Within ωB97M-V/SMD//B3LYP-D4, the aqueous cleavage of the Si-Si bond of Si(OH)-Si at a corner of a ten-atom cage cut from silicon and capped with H, as on a (111) face (a cluster model of silicon) by HF2⁻ (3 further explicit waters, etchant at 1 mol/L, associative path) (remark: this method missed its lab check) is found to have a Gibbs energy of the reactant complex relative to the separated reactants (25 °C) of 17.0 kJ/mol, a Gibbs energy of the first transition state relative to the separated reactants (Si-F forms, 25 °C) of 52.5 kJ/mol, a Gibbs energy of the first intermediate relative to the separated reactants (adduct, 25 °C) of 40.6 kJ/mol, a Gibbs energy of the second intermediate relative to the separated reactants (with the bond broken and a new group on the center, 25 °C) of 47.4 kJ/mol, a Gibbs energy of the third transition state relative to the separated reactants (2 H transfers, 25 °C) of 73.7 kJ/mol and a Gibbs energy of the product complex relative to the separated reactants (25 °C) of -62.0 kJ/mol.
the Si–O bond-breaking reaction of SiH2(SiH3)-OH (a cluster representing silicon) with H3PO4 in water (3 additional explicit H₂O, etchant at 1 mol L⁻¹, associative reaction path) was studied in LC-ωPBE-D3(BJ)/SMD//B3LYP-D4 (remark: this method missed its lab check), where its Gibbs energy of the reactant complex relative to the separated reactants (25 °C) equals 18.2 kJ/mol, its Gibbs energy of the first transition state relative to the separated reactants (Si-O forms and H transfer, 25 °C) equals 49.5 kJ/mol and its Gibbs energy of the product complex relative to the separated reactants (25 °C) equals 6.4 kJ/mol.
Si-Si bond cleavage in SiH(OSiH3)2-SiH3 (a cluster model of the native oxide on silicon) by OH⁻ in aqueous solution (3 additional explicit H₂O, etchant at 1 mol L⁻¹, associative reaction path) was studied in ωB97M-V/SMD//B3LYP-D4 (remark: this method missed its lab check), where its Gibbs energy of the reactant complex relative to the separated reactants (25 °C) equals 41.5 kJ/mol, its Gibbs energy of the first intermediate relative to the separated reactants (adduct, 25 °C) equals -6.7 kJ/mol, its Gibbs energy of the second transition state relative to the separated reactants (Si-Si breaks, 25 °C) equals 9.5 kJ/mol, its Gibbs energy of the second intermediate relative to the separated reactants (with the bond broken and a new group on the center, 25 °C) equals -20.9 kJ/mol and its Gibbs energy of the product complex relative to the separated reactants (25 °C) equals -137.9 kJ/mol.
Within LC-ωPBE-D3(BJ)/SMD//B3LYP-D4, the reaction of H3O⁺(aq) with the GaSb model cluster GaCl2(H2O)-SbH2 that hydrolyzes the Ga–Sb bond (with 3 extra water molecules treated explicitly, 1 mol L⁻¹ etchant, via hydrolysis) (remark: this method missed its lab check; includes the metal's uptake of water; the metal may hold too few waters) is found to have a Gibbs energy of the reactant complex relative to the separated reactants (25 °C) of 24.5 kJ/mol, a Gibbs energy of the first transition state relative to the separated reactants (2 H transfers, 25 °C) of 73.8 kJ/mol, a Gibbs energy of the intermediate relative to the separated reactants (with the bond whole and no new group other than water on the metal, 25 °C) of 36.7 kJ/mol, a Gibbs energy of the second transition state relative to the separated reactants (Ga-Sb breaks, 25 °C) of 64.7 kJ/mol and a Gibbs energy of the product complex relative to the separated reactants (25 °C) of 21.5 kJ/mol.
the aqueous cleavage of the P-O bond of [PH(O)2-OPH(O)2]²⁻ by water (associative mechanism, in pure water, 3 extra water molecules treated explicitly) was studied in DLPNO-CCSD(T)/CBS//B3LYP-D4 plus ωB97M-V/SMD solvation (remark: this method missed its lab check; continuum solvation is poor at so high a charge), where its Gibbs energy of the reactant complex relative to the separated reactants (25 °C) equals -2.0 kJ/mol, its Gibbs energy of the first transition state relative to the separated reactants (P-O forms and 2 H transfers, 25 °C) equals 132.3 kJ/mol, its Gibbs energy of the intermediate relative to the separated reactants (adduct, 25 °C) equals 102.5 kJ/mol and its Gibbs energy of the product complex relative to the separated reactants (25 °C) equals -18.3 kJ/mol.
the aqueous-phase reaction in which HO2⁻ oxidizes the Ge-Ge bond of the germanium model cluster GeH2(OH)-GeH3 (microsolvated by 3 additional waters, 1 mol/L etchant, concerted oxidation) was studied in PBE0-D3(BJ)/SMD//B3LYP-D4 (remark: this method missed its lab check), where its Gibbs energy of the reactant complex relative to the separated reactants (25 °C) equals 11.4 kJ/mol, its Gibbs energy of the transition state relative to the separated reactants (2 Ge-O bonds form, Ge-Ge breaks, O-O breaks and H transfer, 25 °C) equals 71.8 kJ/mol and its Gibbs energy of the product complex relative to the separated reactants (25 °C) equals -339.3 kJ/mol.
Within ωB97M-V/C-PCM//B3LYP-D4, aqueous-phase scission of the germanium–silicon bond in Ge(OH)2F-SiH3 (a molecular model for SiGe) by the F⁻ ion (3 additional explicit H₂O, etchant at 1 mol L⁻¹, associative reaction path) (remark: this method missed its lab check) is found to have a Gibbs energy of the reactant complex relative to the separated reactants (25 °C) of 13.2 kJ/mol, a Gibbs energy of the first intermediate relative to the separated reactants (adduct, 25 °C) of -7.0 kJ/mol, a Gibbs energy of the second transition state relative to the separated reactants (Ge-Si breaks, 25 °C) of 142.4 kJ/mol, a Gibbs energy of the second intermediate relative to the separated reactants (with the bond broken and a new group on the center, 25 °C) of 139.4 kJ/mol and a Gibbs energy of the product complex relative to the separated reactants (25 °C) of -35.6 kJ/mol.
Within ωB97M-V/SMD//B3LYP-D4, H3PO4-assisted hydrolysis of the Si–O bond in the silicon oxynitride cluster model Si(OSiH3)2(NH2)-OSiH3 in aqueous solution (3 additional explicit H₂O, etchant at 1 mol L⁻¹, associative reaction path) (remark: this method missed its lab check) is found to have a Gibbs energy of the reactant complex relative to the separated reactants (25 °C) of 22.2 kJ/mol, a Gibbs energy of the first transition state relative to the separated reactants (Si-O forms, 25 °C) of 30.6 kJ/mol, a Gibbs energy of the first intermediate relative to the separated reactants (adduct, 25 °C) of 12.9 kJ/mol, a Gibbs energy of the second transition state relative to the separated reactants (H transfer, 25 °C) of 27.3 kJ/mol, a Gibbs energy of the second intermediate relative to the separated reactants (adduct, 25 °C) of -0.1 kJ/mol and a Gibbs energy of the third transition state relative to the separated reactants (Si-O breaks and H transfer, 25 °C) of 27.6 kJ/mol.
Within ωB97M-V/SMD//B3LYP-D4, the breaking of the In-N bond in [In(OH)3-NH2]⁻ (a model cluster for InN under alkaline conditions) by H3PO4 in aqueous solution (with 3 extra explicit water molecules and 1 M etchant, route where the new group first attaches to the metal) (remark: this method missed its lab check; includes the metal's uptake of water; the metal may hold too few waters) is found to have a Gibbs energy of the reactant complex relative to the separated reactants (25 °C) of -119.2 kJ/mol, a Gibbs energy of the first transition state relative to the separated reactants (In-O forms, 25 °C) of -105.1 kJ/mol, a Gibbs energy of the intermediate relative to the separated reactants (with the bond whole and a new group other than water on the metal, 25 °C) of -140.3 kJ/mol, a Gibbs energy of the second transition state relative to the separated reactants (In-N breaks, 25 °C) of -90.6 kJ/mol and a Gibbs energy of the product complex relative to the separated reactants (25 °C) of -109.3 kJ/mol.
the reaction of HF(aq) with the low-k SiOCH model cluster Si(CH3)2(OH)-OSiH3 that cleaves the Si–O bond (3 additional explicit H₂O, etchant at 1 mol L⁻¹, associative reaction path) was studied in ωB97M-V/SMD//B3LYP-D4 (remark: this method missed its lab check), where its Gibbs energy of the reactant complex relative to the separated reactants (25 °C) equals 24.6 kJ/mol, its Gibbs energy of the first transition state relative to the separated reactants (Si-F forms and 3 H transfers, 25 °C) equals 82.6 kJ/mol, its Gibbs energy of the first intermediate relative to the separated reactants (adduct, 25 °C) equals 73.1 kJ/mol, its Gibbs energy of the second intermediate relative to the separated reactants (adduct, 25 °C) equals 76.4 kJ/mol and its Gibbs energy of the product complex relative to the separated reactants (25 °C) equals 11.6 kJ/mol.
Within LC-ωPBE-D3(BJ)/SMD//B3LYP-D4, the aqueous cleavage of the Si-O bond of Si(OH)-O at a corner of the cube Si8O12, whose other corners bear H (a cluster model of SiO2) by H3PO4 (3 further explicit waters, etchant at 1 mol/L, associative path) (remark: this method missed its lab check) is found to have a Gibbs energy of the reactant complex relative to the separated reactants (25 °C) of 10.9 kJ/mol, a Gibbs energy of the first transition state relative to the separated reactants (Si-O forms, 25 °C) of 62.4 kJ/mol, a Gibbs energy of the intermediate relative to the separated reactants (adduct, 25 °C) of 57.4 kJ/mol, a Gibbs energy of the second transition state relative to the separated reactants (Si-O breaks and 2 H transfers, 25 °C) of 75.1 kJ/mol and a Gibbs energy of the product complex relative to the separated reactants (25 °C) of 27.0 kJ/mol.
Within r2SCAN-D4/SMD//B3LYP-D4, the aqueous oxidation of the Ge-Ge bond of GeH(SiH3)2-GeH3 (a cluster model of SiGe) by HO2⁻ (1 M etchant, +3 explicit H2O, multi-step oxidation) (remark: this method missed its lab check) is found to have a Gibbs energy of the reactant complex relative to the separated reactants (25 °C) of 22.2 kJ/mol, a Gibbs energy of the first transition state relative to the separated reactants (Ge-O forms and Ge-Ge breaks, 25 °C) of 90.5 kJ/mol, a Gibbs energy of the intermediate relative to the separated reactants (with the bond broken and nothing in its place, 25 °C) of 70.7 kJ/mol, a Gibbs energy of the second transition state relative to the separated reactants (Ge-O forms and O-O breaks, 25 °C) of 83.7 kJ/mol and a Gibbs energy of the product complex relative to the separated reactants (25 °C) of -310.1 kJ/mol.
Within ωB97M-V/C-PCM//B3LYP-D4, H3PO4-facilitated water attack on cluster-modeled SiGe (GeH2(SiH3)-SiH3) with Ge-Si bond rupture in an aqueous medium (1 M etchant, +3 explicit H2O, direct reaction, no adduct formed) (remark: this method missed its lab check) is found to have a Gibbs energy of the reactant complex relative to the separated reactants (25 °C) of 37.0 kJ/mol, a Gibbs energy of the transition state relative to the separated reactants (Ge-O forms, Ge-Si breaks and H transfer, 25 °C) of 215.8 kJ/mol and a Gibbs energy of the product complex relative to the separated reactants (25 °C) of 40.8 kJ/mol.
the aqueous cleavage of the Sn-O bond of Sn(OH)3-OSn(OH)2CH3 (a cluster model of a tin-oxo resist) by HF2⁻ (with 3 extra explicit water molecules and 1 M etchant, route where the new group first attaches to the metal) was studied in PBE0-D3(BJ)/SMD//B3LYP-D4 (remark: this method missed its lab check; includes the metal's uptake of water; the metal may hold too few waters; forms with a further bridge, which can be much lower, were left out), where its Gibbs energy of the reactant complex relative to the separated reactants (25 °C) equals -10.2 kJ/mol, its Gibbs energy of the first transition state relative to the separated reactants (Sn-F forms and H transfer, 25 °C) equals 7.2 kJ/mol, its Gibbs energy of the intermediate relative to the separated reactants (with the bond whole and a new group other than water on the metal, 25 °C) equals -46.8 kJ/mol, its Gibbs energy of the second transition state relative to the separated reactants (Sn-O breaks, 25 °C) equals -10.6 kJ/mol and its Gibbs energy of the product complex relative to the separated reactants (25 °C) equals -61.5 kJ/mol.
the aqueous oxidation of the Si-Ge bond of SiH2F-GeH3 (a cluster model of SiGe) by H2O2 (3 further explicit waters, etchant at 1 mol/L, multistep oxidation) was studied in ωB97M-V/SMD//B3LYP-D4 (remark: this method missed its lab check), where its Gibbs energy of the reactant complex relative to the separated reactants (25 °C) equals 21.2 kJ/mol, its Gibbs energy of the first transition state relative to the separated reactants (Si-O forms and 2 H transfers, 25 °C) equals 48.5 kJ/mol, its Gibbs energy of the intermediate relative to the separated reactants (adduct, 25 °C) equals 45.0 kJ/mol, its Gibbs energy of the second transition state relative to the separated reactants (Ge-O forms, Si-Ge breaks, O-O breaks and 2 H transfers, 25 °C) equals 85.7 kJ/mol and its Gibbs energy of the product complex relative to the separated reactants (25 °C) equals -438.4 kJ/mol.
aqueous-phase Si–N bond cleavage by H2O, assisted by H3PO4, at the Si(NH2)2-NH linkage of the ring Si(NH2)2NH(SiH2NH) (cluster model of silicon nitride) (3 additional explicit H₂O, etchant at 1 mol L⁻¹, associative reaction path) was studied in ωB97M-V/C-PCM//B3LYP-D4 (remark: this method missed its lab check), where its Gibbs energy of the reactant complex relative to the separated reactants (25 °C) equals 20.8 kJ/mol, its Gibbs energy of the first transition state relative to the separated reactants (Si-O forms, 25 °C) equals 24.1 kJ/mol, its Gibbs energy of the first intermediate relative to the separated reactants (adduct, 25 °C) equals -27.8 kJ/mol, its Gibbs energy of the second transition state relative to the separated reactants (2 H transfers, 25 °C) equals -15.1 kJ/mol, its Gibbs energy of the second intermediate relative to the separated reactants (adduct, 25 °C) equals -72.7 kJ/mol and its Gibbs energy of the third transition state relative to the separated reactants (2 H transfers, 25 °C) equals -30.4 kJ/mol.